Computed values

[r²SCAN] In-Ga-Zn oxide (amorphous, 2:1:2 metal atomic ratio), O atom (bonded to 3 In and 1 Zn; 2.77 Å from the defect) at an O vacancy (charge +2; the missing O was bonded to 2 In and 1 Zn; nearest metals In at 2.2 Å, In at 2.3 Å, Zn at 2.5 Å, Zn at 2.9 Å and Ga at 3.5 Å) (remark: not checked against measurements; a learned potential made the glass; without the cell's charged background, about 0.2 eV higher per unit of positive charge; with the core hole its sign may differ): initial-state O 1s binding-energy shift (relative to its element's mean in the defect-free film) = 0.72 eV, initial-state O 1s binding-energy shift (relative to the same atom without the defect) = 0.57 eV
[r²SCAN] gallium zinc oxide (amorphous, 2 Ga per 1 Zn), O atom (bonded to 2 Ga and 1 Zn; 3.01 Å from the defect) (the higher in shift of 2 such) at an O vacancy holding one H (charge +1; as H on metal; the missing O was bonded to 2 Ga and 1 Zn; nearest metals Ga at 1.7 Å, Zn at 3.0 Å, Ga at 3.0 Å, Ga at 3.2 Å and Ga at 3.5 Å) (remark: not checked against measurements; a learned potential made the glass; includes a lasting rearrangement of the glass; without the cell's charged background, about 0.2 eV higher per unit of positive charge; with the core hole its sign may differ): initial-state O 1s binding-energy shift (relative to its element's mean in the defect-free film) = 0.29 eV, initial-state O 1s binding-energy shift (relative to the same atom without the defect) = 0.33 eV
[r²SCAN] In-Ga-Zn oxide (amorphous, 1:2:1 metal atomic ratio), O atom (bonded to 2 In, 1 Ga and 1 Zn; to 2 In and 1 Ga without the defect; 3.29 Å from the defect) at interstitial H (charge -1; as a hydroxyl; nearest metals Ga at 2.3 Å, Ga at 2.4 Å, In at 2.5 Å, Ga at 2.6 Å and In at 2.9 Å) (remark: not checked against measurements; a learned potential made the glass; metals trap two of the electrons, and in HSE06 such forms are almost never as stable as charge +1; includes a lasting rearrangement of the glass; without the cell's charged background, about 0.2 eV higher per unit of positive charge; with the core hole its sign may differ): initial-state O 1s binding-energy shift (relative to its element's mean in the defect-free film) = 0.21 eV, initial-state O 1s binding-energy shift (relative to the same atom without the defect) = -0.29 eV
[r²SCAN] amorphous In-Ga oxide (In:Ga = 1:2), O atom (neighbours Ga at 1.86 Å (which has 4 O), Ga at 1.88 Å (4 O), Ga at 1.96 Å (5 O); 2.95 Å from the defect) at an O vacancy holding one H (charge -1; as H on metal; the missing O was bonded to 3 Ga; nearest metals Ga at 1.9 Å, Ga at 2.1 Å, Ga at 2.4 Å, Ga at 2.7 Å and Ga at 3.4 Å) (remark: not checked against measurements; a learned potential made the glass; it may ionize in a larger cell; metals trap two of the electrons, and in HSE06 such forms are almost never as stable as charge +1; without the cell's charged background, about 0.2 eV higher per unit of positive charge; with the core hole its sign may differ): initial-state O 1s binding-energy shift (relative to its element's mean in the defect-free film) = 0.50 eV, initial-state O 1s binding-energy shift (relative to the same atom without the defect) = 0.77 eV
[r²SCAN] indium zinc oxide (amorphous, 2 In per 1 Zn), O atom (bonded to 4 In; 3.85 Å from the defect) at interstitial H (charge -1; as a hydroxyl; nearest metals In at 2.4 Å, In at 2.7 Å, In at 2.7 Å, In at 3.3 Å and In at 3.4 Å) (remark: not checked against measurements; a learned potential made the glass; it may ionize in a larger cell; metals trap two of the electrons, and in HSE06 such forms are almost never as stable as charge +1; without the cell's charged background, about 0.2 eV higher per unit of positive charge; with the core hole its sign may differ): initial-state O 1s binding-energy shift (relative to its element's mean in the defect-free film) = 0.29 eV, initial-state O 1s binding-energy shift (relative to the same atom without the defect) = 0.05 eV
[r²SCAN] indium gallium oxide (amorphous, 1 In per 5 Ga), O atom (bonded to 3 Ga; to 2 Ga without the defect; 3.75 Å from the defect) at interstitial H (charge -1; as a hydroxyl; nearest metals Ga at 2.5 Å, Ga at 2.5 Å, Ga at 2.6 Å, Ga at 2.6 Å and Ga at 2.9 Å) (remark: not checked against measurements; a learned potential made the glass; metals trap two of the electrons, and in HSE06 such forms are almost never as stable as charge +1; includes a lasting rearrangement of the glass; without the cell's charged background, about 0.2 eV higher per unit of positive charge; with the core hole its sign may differ): initial-state O 1s binding-energy shift (relative to its element's mean in the defect-free film) = -0.08 eV, initial-state O 1s binding-energy shift (relative to the same atom without the defect) = 0.11 eV
[r²SCAN] indium gallium oxide (amorphous, 2 In per 1 Ga), O atom (bonded to 1 In and 2 Ga; 3.67 Å from the defect) at interstitial H (charge +1; as a hydroxyl; nearest metals In at 2.5 Å, In at 2.6 Å, In at 2.8 Å, Ga at 2.9 Å and In at 3.0 Å) (remark: not checked against measurements; a learned potential made the glass; includes a lasting rearrangement of the glass; without the cell's charged background, about 0.2 eV higher per unit of positive charge; with the core hole its sign may differ): initial-state O 1s binding-energy shift (relative to its element's mean in the defect-free film) = 0.16 eV, initial-state O 1s binding-energy shift (relative to the same atom without the defect) = 0.00 eV
[r²SCAN] In-Ga-Zn oxide (amorphous, 10:1:1 metal atomic ratio), O atom (bonded to 3 In; to 4 In without the defect; 1.89 Å from the defect) at interstitial H (charge +1; as a hydroxyl; nearest metals In at 2.8 Å, In at 2.9 Å, In at 2.9 Å, In at 3.0 Å and In at 3.0 Å) (remark: not checked against measurements; a learned potential made the glass; includes a lasting rearrangement of the glass; without the cell's charged background, about 0.2 eV higher per unit of positive charge; with the core hole its sign may differ): initial-state O 1s binding-energy shift (relative to its element's mean in the defect-free film) = -0.18 eV, initial-state O 1s binding-energy shift (relative to the same atom without the defect) = -0.48 eV
[r²SCAN] indium gallium oxide (amorphous, 1 In per 1 Ga), O atom (bonded to 3 In and 1 Ga; 3.06 Å from the defect) at an O vacancy holding one H (charge +1; as H on metal; the missing O was bonded to 1 In and 2 Ga; nearest metals Ga at 1.6 Å, In at 2.2 Å, Ga at 2.8 Å, In at 3.4 Å and Ga at 3.6 Å) (remark: not checked against measurements; a learned potential made the glass; includes a lasting rearrangement of the glass; without the cell's charged background, about 0.2 eV higher per unit of positive charge; with the core hole its sign may differ): initial-state O 1s binding-energy shift (relative to its element's mean in the defect-free film) = 0.48 eV, initial-state O 1s binding-energy shift (relative to the same atom without the defect) = 0.22 eV
[r²SCAN] gallium zinc oxide (amorphous, 1 Ga per 1 Zn), O atom (bonded to 2 Ga and 1 Zn; 3.71 Å from the defect) at interstitial H (charge +1; as a hydroxyl; nearest metals Zn at 2.2 Å, Ga at 2.3 Å, Zn at 2.4 Å, Zn at 2.6 Å and Ga at 2.6 Å) (remark: not checked against measurements; a learned potential made the glass; without the cell's charged background, about 0.2 eV higher per unit of positive charge; with the core hole its sign may differ): initial-state O 1s binding-energy shift (relative to its element's mean in the defect-free film) = 0.35 eV, initial-state O 1s binding-energy shift (relative to the same atom without the defect) = 0.11 eV
[r²SCAN] gallium zinc oxide (amorphous, 5 Ga per 1 Zn), O atom (bonded to 2 Ga and 1 Zn; 2.31 Å from the defect) at an O vacancy holding two H (charge 0; as two H on metals; the missing O was bonded to 3 Ga; nearest metals Ga at 1.7 Å, Ga at 1.9 Å, Ga at 2.0 Å, Ga at 3.2 Å and Zn at 3.2 Å) (remark: not checked against measurements; a learned potential made the glass; includes a lasting rearrangement of the glass; with the core hole its sign may differ): initial-state O 1s binding-energy shift (relative to its element's mean in the defect-free film) = 0.18 eV, initial-state O 1s binding-energy shift (relative to the same atom without the defect) = -0.27 eV
[r²SCAN] indium zinc oxide (amorphous, 1 In per 2 Zn), O atom (bonded to 2 In and 2 Zn; 2.60 Å from the defect) at an O vacancy holding two H (charge 0; as two H on metals; the missing O was bonded to 1 In and 3 Zn; nearest metals Zn at 1.8 Å, In at 1.8 Å, Zn at 2.2 Å, Zn at 2.7 Å and In at 3.2 Å) (remark: not checked against measurements; a learned potential made the glass; with the core hole its sign may differ): initial-state O 1s binding-energy shift (relative to its element's mean in the defect-free film) = -0.28 eV, initial-state O 1s binding-energy shift (relative to the same atom without the defect) = -0.20 eV
[r²SCAN] In-Ga-Zn oxide (amorphous, 1:4:1 metal atomic ratio), O atom (bonded to 1 In and 2 Ga; 1.81 Å from the defect) at interstitial H (charge -1; as a hydroxyl; nearest metals Ga at 2.5 Å, Ga at 2.5 Å, Ga at 2.7 Å, Ga at 2.9 Å and Zn at 2.9 Å) (remark: not checked against measurements; a learned potential made the glass; metals trap two of the electrons, and in HSE06 such forms are almost never as stable as charge +1; includes a lasting rearrangement of the glass; without the cell's charged background, about 0.2 eV higher per unit of positive charge; with the core hole its sign may differ): initial-state O 1s binding-energy shift (relative to its element's mean in the defect-free film) = -0.28 eV, initial-state O 1s binding-energy shift (relative to the same atom without the defect) = 0.07 eV
[r²SCAN] amorphous Ga2O3, O atom (bonded to 3 Ga; 3.33 Å from the defect) at an O vacancy (charge +2; the missing O was bonded to 3 Ga; nearest metals Ga at 1.9 Å, Ga at 2.1 Å, Ga at 2.4 Å, Ga at 3.5 Å and Ga at 3.5 Å) (remark: not checked against measurements; a learned potential made the glass; without the cell's charged background, about 0.2 eV higher per unit of positive charge; with the core hole its sign may differ): initial-state O 1s binding-energy shift (relative to its element's mean in the defect-free film) = 0.91 eV, initial-state O 1s binding-energy shift (relative to the same atom without the defect) = 0.18 eV
[r²SCAN] amorphous In-Zn oxide (In:Zn = 5:1), O atom (bonded to 4 In; 2.92 Å from the defect) at an O vacancy (charge 0; the missing O was bonded to 3 In and 1 Zn; nearest metals In at 2.1 Å, Zn at 2.1 Å, In at 2.1 Å, In at 2.4 Å and In at 3.8 Å) (remark: not checked against measurements; a learned potential made the glass; it may ionize in a larger cell; with the core hole its sign may differ): initial-state O 1s binding-energy shift (relative to its element's mean in the defect-free film) = 0.43 eV, initial-state O 1s binding-energy shift (relative to the same atom without the defect) = 0.11 eV
[r²SCAN] In-Ga-Zn oxide (amorphous, 2:3:1 metal atomic ratio), O atom (bonded to 2 Ga and 1 Zn; 3.90 Å from the defect) at an O vacancy with one H 2.0 Å away (charge -1; as H on metal; the missing O was bonded to 1 In and 2 Ga; the metals nearest to the vacant site are In at 1.5 Å, Ga at 2.0 Å, Ga at 2.6 Å, Zn at 3.3 Å and Ga at 3.4 Å) (remark: not checked against measurements; a learned potential made the glass; it may ionize in a larger cell; metals trap two of the electrons, and in HSE06 such forms are almost never as stable as charge +1; without the cell's charged background, about 0.2 eV higher per unit of positive charge; with the core hole its sign may differ): initial-state O 1s binding-energy shift (relative to its element's mean in the defect-free film) = -0.14 eV, initial-state O 1s binding-energy shift (relative to the same atom without the defect) = -0.01 eV